Simulation summary

baddeleyite (zirconia), yttrium at the zirconium position next to carbon at the oxygen position, charge +2, spin 1/2, on the O site with 3 Zr at a mean 2.09 Å, about C1 symmetry, nucleus: Zr with 6 O at 2.04 to 2.32 Å and 1 C at 2.54 Å, 2.54 Å from the atom with the most spin
functional: HSE
remark: the isotropic part is numerically unsure by about 3 MHz; the isotropic part lacks core polarization
a_iso(⁹¹Zr): -42.2 MHz